Formula & Case & Theory & Remark & Result \\
\hline
Sb replacing Si at the coincidence-lattice interface between Ti(0001) and Si-terminated CoSi$_{2}$(111) & interfacial solute density of one atom per 0.86 nm², 7:12 surface cells in coincidence at 10.9°, titanium layer strained by -2.2% and -2.2% & DFT (PBEsol) & not checked against measurements; an idealized interface, with no sites tried inside the Ti; the partner has distorted; the interface was relaxed in a higher electronic state & energy change on moving the solute from a substitutional site in bulk CoSi$_{2}$ to the most stable segregation site -0.72 eV \\
Sn substituting for Si at the coincidence interface of Si-terminated CoSi2(111) with β-Si3N4(0001) & substituting on the most compressed Si site, one solute atom per 0.49 nm², matched at 4:1 surface cells, rotated by 0°, Si3N4 strained by -1.2% and -1.2% & r2SCAN meta-GGA & not checked against measurements; an idealized interface, with no sites tried inside the Si3N4; depends on the coverage, as the cell is narrow & solute binding energy relative to a substitutional site in bulk CoSi$_{2}$, negative if bound 1.23 eV \\
Ti substituted for Si at the Σ3 (112)[1$\bar{1}$0] STGB in cubic fluorite-type CoSi$_{2}$ & solute swapped for a Si atom 2.1 Å from the plane of the boundary, one per 1.04 nm² of boundary area & r2SCAN meta-GGA & not checked against measurements & solute binding energy relative to a substitutional site in bulk CoSi$_{2}$, negative if bound -0.21 eV \\
Ru substituting for Si at the coincidence interface of Si-terminated CoSi2(111) with Ru(0001) & substituting for Si 0.9 Å from the interface plane, one solute atom per 0.86 nm², matched at 7:13 surface cells, rotated by 5.2°, Ru strained by 2% and 2% & r2SCAN meta-GGA & not checked against measurements; an idealized interface, with no sites tried inside the Ru & solute binding energy relative to a substitutional site in bulk CoSi$_{2}$, negative if bound 1.20 eV \\